Computed values

InCu3O2 [R-3m], (0001) surface, 16.2 Å film; DFT (PBEsol); work function 4.6 eV
(010)-oriented orthorhombic Hf1 Pd1 Si1 surface [Pnma, orthorhombic], 5.8 Å film; DFT (PBEsol); γ_surf 2.5 J/m^2
orthorhombic ordered Hf0.75Ti0.25O2 [Immm, orthorhombic]; DFT (PBE) (remark: doubtful: it includes the strain energy of another functional's geometry); formation energy from the elements -3.4 eV atom⁻¹
hexagonal ordered Ge1.5Si1.5N4 [P-6, hexagonal], neutral silicon antisite on the nitrogen site (SiN) (next to 3 Si), 28-atom cell; r2SCAN meta-GGA; mean radial displacement of the defect's first coordination shell (positive outward) 0.396 Å; greatest distance moved by any host atom 0.396 Å
ZrN, (10-10) film, about 8 Å thick, with Hf for the outermost Zr; DFT (PBE); work function 3.6 eV
rock-salt ZrC [Fm-3m], (001) surface, 14.0 Å film; DFT (PBEsol); γ_surf 1.8 J/m^2; vs experimental value: ZrC (Fm-3m): mean surface energy = 0.9 J/m²
rhombohedral Cd1 Cl2 [R-3m, rhombohedral], two-dimensional structure, 3 layers; revPBE+D3(BJ); electron affinity χ 4.3 eV
(100)-oriented tetragonal ZrO2 surface, 7.2 Å film; HSEsol; electron affinity χ 1.9 eV; vs experimental value: ZrO2 (phase not stated): electron affinity = 2.5 eV
monoclinic I1 Li1 O1 Pb1 [C2/m, monoclinic]; DFT (PBE); V/N 26 Å3/atom
In2GaAl2P5 [Cm], neutral P vacancy (next to 2 Al and 2 Ga), 30-atom cell; LAK; calculated largest gap near EF 0.834 eV; calculated E_gap (HOMO-LUMO) 0.000 eV
rhombohedral ordered Mg0.2Zn0.8O [R3m, rhombohedral], neutral vacancy on the zinc sublattice (VZn) (site 1 of 4), 30-atom cell, from the pure elements; DFT (PBEsol); formation enthalpy 5.5 eV
(11-20)-oriented trigonal Al2 C2 Ti1 V3 surface [P3m1, trigonal], 5.8 Å film; r2SCAN meta-GGA (remark: doubtful: it includes the strain energy of another functional's geometry); γ_surf 2.9 J/m^2
monoclinic Ge1 N2 O1 Ti1 [P2_1, monoclinic]; SevenNet-0 (machine-learned potential); formation energy from the elements -1.2 eV atom⁻¹
(11-20)-oriented rhombohedral Cu1 Nb1 O3 surface [R-3c, rhombohedral], 7.7 Å film; DFT (PBEsol); γ_surf 0.9 J/m^2
Li16Nb2N8O [R-3], neutral Li interstitial, 27-atom cell, from the pure elements; DFT (PBEsol) (remark: doubtful: it includes the strain energy of another functional's geometry); formation enthalpy 2.2 eV
(100)-oriented MnP-type CrP surface, 8.0 Å film; DFT (PBE) (remark: doubtful); average DOS within approximately ±0.2 eV of the Fermi level 0.845 states/eV per atom; maximum spin magnetic moment on a single atom 1.484 μ_B